Within DD-RSH-CAM, P_Al in AlAs is found to have an emission width at 300 K (hole capture at charge 0) of 0.27 eV.

La+Ta co-substituted HfO₂ with the tetragonal P42/nmc structure (cation-site fractions: 12.5% La, 12.5% Ta) (zero stress, one Hf₂₄La₄Ta₄O₆₄ special quasirandom structure (SQS)) was studied in r2SCAN+rVV10 (remark: the tetragonal cell is distorted, and is tetragonal only on average), where its volume per cation site equals 34.59 Å³.

Within PBEsol, wurtzite AlN doped with 41.7% Sc on the cation sites ((0001)-oriented film at -1% biaxial strain, single Al₂₈Sc₂₀N₄₈ special quasirandom structure, monodomain) (remark: not checked against measurements) is found to have a piezoelectric constant e31 of -0.80 C/m², a piezoelectric constant e15 of -0.27 C/m² and a piezoelectric constant e31,f of a clamped film of -2.94 C/m².

One CO2 molecule in amorphous SiBCN containing 8 atomic percent hydrogen (modeled as Si₂₈B₂₄N₅₄C₈H₁₀) (site of lowest insertion energy in one supercell, nearest atom of the unperturbed glass 2.78 Å from its center, tightest contact O–H 2.21 Å) was studied in r2SCAN on r2SCAN+rVV10 geometries (remark: not checked against measurements; the glass is a bond-switching model; for the intact gas, which may also react with the glass), where its solution energy (from the free gas, negative if bound) equals -0.20 eV.

Alᵢ in cubic ScAl₃ (Pm3̄m) (Al-Al dumbbell on the Al site, approximately along ⟨100⟩) was studied in RPBE + dilute-defect thermodynamics with r2SCAN vibrations (remark: not checked against measurements), where its log10 of the equilibrium concentration per lattice site at 400 °C (stoichiometric crystal) equals -17.9, its log10 of the equilibrium concentration per lattice site at 400 °C (0.2 at.% excess Al) equals -16.0 and its log10 of the equilibrium concentration per lattice site at 400 °C (0.2 at.% excess Sc) equals -19.7.

Within LDA, perovskite BaTiO₃ with 1 Y and 1 Nb both substituting for Ti per 8 formula units (minimum-energy configuration among those sampled, fully optimized, Cm symmetry, a ≤ b ≤ c in pseudocubic notation) (remark: the same calculation in r2SCAN+rVV10 missed its lab check; the cell is polar, so this may be a frozen ferroelectric's response) is found to have a soft-mode frequency along a of 114 cm-1, a soft-mode frequency along b of 114 cm-1, a soft-mode frequency along c of 135 cm-1, a soft-mode share of the ionic permittivity along a of 0.22, a soft-mode share of the ionic permittivity along b of 0.22 and a soft-mode share of the ionic permittivity along c of 0.10.

Within r2SCAN+rVV10, a 2-atom Au cluster on bare Ge(100), with buckled dimers (p(2×2)) (lowest form found, unreacted with the surface) (remark: this method missed its lab check; may include a change of the surface itself) is found to have a binding energy per atom against isolated adatoms (positive if bound) of 0.09 eV, an energy to detach one atom as an isolated adatom of 0.18 eV, an energy per atom relative to the bulk metal of 0.59 eV and a binding energy per atom against free atoms (positive if bound) of 3.23 eV.

Within r2SCAN with a full core hole, an O atom (neighbours Ga at 1.91 Å (which has 5 O), Zn at 1.94 Å (4 O), In at 2.02 Å (5 O)) in a-In–Ga–Zn–O with cation ratio In:Ga:Zn = 1:3:2 (quenched sample no. 1, free of defects, convolved with a 1 eV broadening function, energies calibrated on the observed peak of ZnO) (remark: not checked against measurements; a learned potential made the glass) is found to have a peak cross-section of the O K-edge absorption (1st of 2 peaks) of 0.81 Mb and a peak cross-section of the O K-edge absorption (2nd of 2 peaks) of 0.84 Mb.

Oᵢ in cubic AlSc (Pm3̄m) (H₂O/H₂ atmosphere at 1 bar per gas, in the absence of compound formation) was studied in PBEsol on rescaled r2SCAN geometries (remark: not checked against measurements; beyond the dilute limit, so only a formal value), where its log10 of the solubility in O atoms per host atom (100 °C) equals 29.3, its log10 of the solubility in O atoms per host atom (400 °C) equals 15.4 and its log10 of the solubility in O atoms per host atom (800 °C) equals 9.2.

the reaction SiHCl2* → SiCl2* + H* on Si-terminated TiSi(210) (axes b < c < a) was studied in rev-vdW-DF2 (remark: this method missed its lab check), where its activation barrier from the adsorbed reactant equals 0.51 eV.

Within transition-state theory on r2SCAN+rVV10, the reaction MoO2Cl2 → MoO2Cl* + Cl* at a full inhibitor layer of acetylacetone (enol) (bound by Hacac → C5H7O2* + ½ H2; 2.5 per nm²) on clean ruthenium (0001) surface (1.57 nm² supercell, gas pressure 10 Pa) (remark: not checked against measurements; from a constrained structure, not a true saddle; other bonds change too; the product can fall back, so it assumes a further step that takes 1 s; the top may be a constrained point on the way into the layer; with estimated vibrations) is found to have a log10 of the net rate per site in s⁻¹, ignoring competing reactions (250 °C) of -6.4, a log10 of the net rate per site in s⁻¹, ignoring competing reactions (400 °C) of -8.0 and a log10 of the net rate per site in s⁻¹, ignoring competing reactions (550 °C) of -9.0.

inward migration of atomic nitrogen at the (111) surface of platinum (4.2 at./nm² of adsorbed N (2 per simulation cell), surface-to-subsurface migration of the weakest-bound atom between its most stable sites, final depth up to 2.15 Å, others as surface spectators) was studied in BEEF-vdW + harmonic transition-state theory on rescaled rev-vdW-DF2 geometries and vibrations (remark: not checked against measurements; metastable, as a structure with two adatoms bonded lies lower), where its log10 of the rate constant in s⁻¹ (200 °C) equals 3.4, its log10 of the rate constant in s⁻¹ (300 °C) equals 5.0 and its log10 of the rate constant in s⁻¹ (400 °C) equals 6.2.